First-principles data

Crystal	Space group	Case	Theory	Remark	Result
half-Heusler ZrCoBi	-	-	AMSET without the carriers' screening of phonons (r2SCAN's bands fitted to HSE06's, with spin-orbit coupling)	-	hole mobility at 900 K (AMSET) 16 cm2/V·s; p-type PF_max (AMSET, 900 K) 58.4 μW/(cm K²); S (AMSET, p = 10¹⁹ cm⁻³, T = 900 K) 535 μV/K; peak p-type ZT at 900 K with an assumed lattice thermal conductivity 1.76; hole drift mobility along the second-best axis at T = 900 K from AMSET 16 cm2/V·s; Fröhlich scattering rate for holes in the pristine material at 900 K 96.9 per ps
Ag$_4$Br	Cmcm	-	rev-vdW-DF2	-	cell volume per atom 20.8 Å^3/atom
K$_6$AlAs$_2$	Ibam	(130) slab	DFT-r2SCAN	-	surface energy 0.18 J m⁻²
Sn$_4$WO$_{11}$	P$\bar{1}$	-	DFT-PBEsol	-	cell volume per atom 12.1 Å^3/atom
thallium gallium ditelluride	I4/mcm	-	r2SCAN+rVV10	-	shear modulus μ 17 GPa; elastic modulus 43 GPa
Cu$_2$AsPS$_2$	P3$_1$	(2$\bar{1}$$\bar{1}$1) slab	DFT-r2SCAN	may be polar	surface energy 0.52 J m⁻²
Ca$_4$Sb$_2$S	I$\bar{4}$2d	(112) slab	r2SCAN+rVV10	may be polar	surface energy 0.73 J m⁻²
Hg$_2$In$_4$Sn$_3$	I4/mmm	-	DFT-r2SCAN	-	cell volume per atom 26.3 Å^3/atom